When Ca(001) on ZrO2(−111) (baddeleyite structure) is calculated with r2SCAN+rVV10, the equilibrium interface separation d_eq is 1.45 Å.
We ran r2SCAN+rVV10 on Sc(0001) on C49-structured TiSi2(001) and found that its equilibrium interface separation d_eq is 1.91 Å.
When Sb(0001) on corundum-structured Ga2O3(01−12) is calculated with r2SCAN+rVV10, the equilibrium interface separation d_eq is 2.50 Å.
When Pd(001) on Al2O3(01−12) (corundum structure) is calculated with r2SCAN+rVV10, the equilibrium interface separation d_eq is 2.05 Å.
We ran r2SCAN+rVV10 on Ta(110) on CoSi(001) and found that its equilibrium interface separation d_eq is 1.94 Å.
When Cu3Au(111) on ZrSi2(001) is calculated with r2SCAN+rVV10, the equilibrium interface separation d_eq is 1.64 Å.
When Sn(100) on Hf-terminated SrHfO3(010) is calculated with r2SCAN+rVV10, the equilibrium interface separation d_eq is 2.35 Å.
We ran r2SCAN+rVV10 on Al(111) on 4H-structured SiC(11−20) and found that its equilibrium interface separation d_eq is 2.16 Å.
We ran r2SCAN+rVV10 on Ag(111) on ZrO2-terminated BaZrO3(001) and found that its equilibrium interface separation d_eq is 2.64 Å.
We ran r2SCAN+rVV10 on Co(0001) on BeO(11−20) (wurtzite structure) and found that its equilibrium interface separation d_eq is 2.16 Å.
When Ga(010) on Si3N4(10−10) (β-silicon nitride structure) is calculated with r2SCAN+rVV10, the equilibrium interface separation d_eq is 2.01 Å.
When Ag(111) on AlF3(10−10) is calculated with r2SCAN+rVV10, the equilibrium interface separation d_eq is 2.56 Å.
When Y(0001) on YOF(0001) is calculated with r2SCAN+rVV10, the equilibrium interface separation d_eq is 2.26 Å.
When Sr(001) on AlN(10−10) is calculated with r2SCAN+rVV10, the equilibrium interface separation d_eq is 2.33 Å.
When TiN(001) on tetragonal zirconia-structured ZrO2(101) is calculated with r2SCAN+rVV10, the equilibrium interface separation d_eq is 1.91 Å.
We ran r2SCAN+rVV10 on Ru(0001) on BiOCl(001) and found that its equilibrium interface separation d_eq is 2.43 Å.
When Cu(111) on KBr(110) is calculated with r2SCAN+rVV10, the equilibrium interface separation d_eq is 2.76 Å.
We ran r2SCAN+rVV10 on Sr(111) on Li2O(111) and found that its equilibrium interface separation d_eq is 3.06 Å.
We ran r2SCAN+rVV10 on NiAl(110) on SrHfO3(001) (orthorhombic perovskite structure) and found that its equilibrium interface separation d_eq is 2.05 Å.
When Os(0001) on LaScO3(100) is calculated with r2SCAN+rVV10, the equilibrium interface separation d_eq is 2.03 Å.
We ran r2SCAN+rVV10 on Ta(110) on BeAl2O4(101) and found that its equilibrium interface separation d_eq is 1.64 Å.
When Co(0001) on Si3N4(0001) (β-silicon nitride structure) is calculated with r2SCAN+rVV10, the equilibrium interface separation d_eq is 1.69 Å.
We ran r2SCAN+rVV10 on Os(0001) on MgO(110) and found that its equilibrium interface separation d_eq is 2.17 Å.
We ran r2SCAN+rVV10 on La(111) on SrHfO3(001) and found that its equilibrium interface separation d_eq is 1.65 Å.
We ran r2SCAN+rVV10 on W(110) on polar orthorhombic hafnia-structured ZrO2(110) and found that its equilibrium interface separation d_eq is 1.97 Å.
We ran r2SCAN+rVV10 on Na(110) on SnO2(101) (rutile structure) and found that its equilibrium interface separation d_eq is 0.70 Å.
When Pd(001) on baddeleyite-structured ZrO2(001) is calculated with r2SCAN+rVV10, the equilibrium interface separation d_eq is 1.58 Å.
When Ga(010) on HfSiO4(101) is calculated with r2SCAN+rVV10, the equilibrium interface separation d_eq is 2.46 Å.
When Pb(111) on LaScO3(010) (orthorhombic perovskite structure) is calculated with r2SCAN+rVV10, the equilibrium interface separation d_eq is 2.14 Å.
When Ti(0001) on SrF2(111) (fluorite structure) is calculated with r2SCAN+rVV10, the equilibrium interface separation d_eq is 1.33 Å.
When Au(111) on MoO3(100) (molybdite structure) is calculated with r2SCAN+rVV10, the equilibrium interface separation d_eq is 2.65 Å.
When Ti(0001) on NiSi2(110) is calculated with r2SCAN+rVV10, the equilibrium interface separation d_eq is 2.07 Å.